Computed values

Crystal, Case, Method, Displacement of surface rubidium atoms away from the middle of the slab [angstrom], Displacement of surface fluorine atoms away from the middle of the slab [angstrom]
cubic perovskite RbCdF3(100) surface, terminated by half a plane of RbF over CdF2, r²SCAN, -0.21, -0.05